First-principles data

crystal & symmetry & theory & result \\
\hline
La₃FeAl₃Si₂ & P6̄2m, #189 & r²SCAN & Al 3p PDOS per atom integrated over occupied states 2.1; Al 3p-band center vs. E_F (occupied states) -2.84 eV; Si 3p PDOS per atom integrated over occupied states 2.9; Si 3p-band center vs. E_F (occupied states) -2.14 eV \\
Hf3Pd2Zn4 & C2/m & r²SCAN & reflectivity at 450 nm 55 %; reflectivity at 550 nm 60 %; reflectivity at 633 nm 57 %; reflectivity at 650 nm 57 % \\
C₇H₁₁NO₈Sr & P1̄, #2 & r2SCAN+rVV10 & C24 1.0 GPa; C25 -1.9 GPa; C26 0.4 GPa; C34 2.0 GPa; C35 -12.3 GPa; C36 10.8 GPa \\
Ba₂HfVS₆ & Fm3̄m, #225 & r²SCAN & S 3p-band center vs. E_F (occupied states) -2.55 eV \\